Compound & Case & Theory & Remark & Minimum O-Y distance between adsorbate O and surface Y [Å] & Minimum Cl-Y distance between adsorbate Cl and surface Y [Å] & Minimum Mo-O distance between adsorbate Mo and surface O [Å] & Largest change in Mo-Cl bond length on adsorption [Å] & Largest change in Mo-O bond length on adsorption [Å] \\
\hline
MoO$_{2}$Cl$_{2}$ on fluorinated cubic bixbyite Y$_{2}$O$_{3}$(111) at 9.3 F nm⁻² & associative (non-dissociative) adsorption at 0.52 nm⁻² & r²SCAN+rVV10 & one of several forms of this termination & 2.62 & 2.76 & 1.89 & 0.364 & 0.056 \\